DFT results

Within optB88-vdW//rev-vdW-DF2, CH3CH(CH3)OH adsorbed on Ru(0001) precovered with 2.9 CH2CHCH2 per nm² (1.02 nm² cell) (remark: the same calculation in rev-vdW-DF2 missed its lab check on clean surfaces; it binds differently on the clean surface) is found to have an adsorption energy relative to that on the clean surface (positive = destabilized) of 0.18 eV. Within RPBE//rev-vdW-DF2, CH3CH2O adsorbed on Mo(110) precovered with 2.9 (CH3)3CN per nm² (1.75 nm² cell) (remark: the same calculation in rev-vdW-DF2 missed its lab check on clean surfaces; the clean surface's cell may differ in width) is found to have an adsorption energy relative to that on the clean surface (positive = destabilized) of 1.04 eV. O2 adsorbed on Rh(111) precovered with 3.0 PF3 per nm² (1.01 nm² cell) was studied in optB88-vdW//rev-vdW-DF2 (remark: the same calculation in rev-vdW-DF2 missed its lab check on clean surfaces; an adsorbed state may be short-lived), where its adsorption energy relative to that on the clean surface (positive = destabilized) equals -0.01 eV.